r2SCAN meta-GGA predicts that Ti4NbN2 (R-3m, rhombohedral) has a colour CIELAB (L*) of 77, a colour CIELAB (a*) of 1, a colour CIELAB (b*) of 2 and a colour CIELAB (C*) of 2.
r2SCAN meta-GGA predicts that Y2Ir4Ga3Sn (P-4m2, tetragonal) has a colour CIELAB (L*) of 78, a colour CIELAB (a*) of 0.00, a colour CIELAB (b*) of 2 and a colour CIELAB (C*) of 2.